{"compound": "Li2ReO3", "space_group": "R-3c", "method": "MACE-MPA-0 (machine-learned potential)", "remark": "not the ground state", "ΔH_f [eV/atom]": -1.72}